First-principles data

According to DFT (PBEsol), BrI₆K [No. 166] (remark: doubtful) has a median energy of the optical transitions of 2.349 eV.